DFT-HSE06 predicts that Ba2MgB3C3O9N3 (R3) (remark: without LO-TO splitting) has an ω_max(Γ) of 1600 cm⁻¹. HSE06 with spin-orbit coupling where it matters, at 300 K predicts that Sc2Al4C3O3 (P-6m2) has a conduction-band DOS effective mass from HSE06 of 1.54 m0. r2SCAN+rVV10 predicts that YAgTe2 (P3m1) has a net magnetic moment μ of 0.0 μB/atom. DFT-r2SCAN gives the (02-21) surface of Be2Ga3BO8 (R3) a surface energy γ of 1.4 J m⁻². r2SCAN+rVV10, from the Fermi surface predicts that Er5Ga3 (P63/mcm) has an average plasma frequency of 1.74 eV. r2SCAN+U predicts that Tl2TiO3 (C2/c) has a net magnetic moment μ of 0.0 μB/atom. vdW-DF-cx gives Zr2Al4C5 (R-3m) a ΔEf of -0.5 eV atom⁻¹. DFT-HSE06 predicts that PdPtS2 (P42/m) has a calculated minimum direct band gap of 0.97 eV. DFT-r2SCAN predicts that CuTaS2 (R3m) has a calculated band gap of 0.0 eV. DFT-r2SCAN gives the (110) surface of RbBaYWO6 (P4/nmm) a surface energy γ of 1.1 J m⁻². r2SCAN+rVV10 gives HgIn2Se4 (I-4) a ΔEf of -0.6 eV atom⁻¹. DFT-r2SCAN predicts that LiPd4O5 (Pmmm) has a calculated density of 7.19 g/cm³, an energy of cohesion of 4.07 eV atom⁻¹ and an electronic DOS g(EF) of 0.284 per eV per atom.